First-principles data

| crystal | symmetry | theory | result |
|---|---|---|---|
| Sc$_{2}$Mg$_{3}$ | #123 | r2SCAN meta-GGA | volume 23 Å³ per atom |
| GaAs (gallium arsenide) | #136 | r2SCAN+rVV10 | electrons per atom (filled shells, Ga 4s) 1.1; band centre from the valence band top (filled shells, Ga 4s) -6.99 eV; electrons per atom (filled shells, Ga 4p) 1.8; electrons per atom (filled shells, As 4s) 1.4; band centre from the valence band top (filled shells, As 4s) -11.00 eV; electrons per atom (filled shells, As 4p) 3.6 |
| Pd$_{4}$In | #12 | r2SCAN meta-GGA | states at the Fermi level 0.36 per eV per atom |
| orthorhombic K$_{2}$Cd$_{2}$(SO$_{4}$)$_{3}$ | - | r2SCAN meta-GGA | nearest neighbours (S–O) 1.47 Å; nearest neighbours (Cd–O) 2.24 Å; nearest neighbours (K–O) 2.67 Å |